Simulation summary

Formula	Space group	Case	Functional	Total spin magnetic moment of the cell [Bohr magnetons]
ordered Ba0.5Sr0.5Te	R3m, rhombohedral	As-on-Te substitution (site 2 of 2), 1 in 14	DFT-r2SCAN	1